* amorphous InGaZnO4, O atom (neighbours Ga at 2.02 Å (which has 5 O), In at 2.08 Å (5 O), In at 2.10 Å (5 O), Zn at 2.40 Å (5 O); 2.55 Å from the defect) at an O vacancy holding one H (charge -1; as H on metal; the missing O was bonded to 1 In, 1 Ga and 1 Zn; nearest metals In at 1.6 Å, Ga at 1.7 Å, Zn at 2.5 Å, Zn at 2.7 Å and Ga at 3.7 Å): r2SCAN (remark: such values missed their lab check; a learned potential made the glass; metals trap two of the electrons, and in HSE06 such forms are almost never as stable as charge +1) nuclear quadrupole coupling constant C_Q of ¹⁷O 4.03 MHz, asymmetry parameter η of the electric field gradient tensor 0.08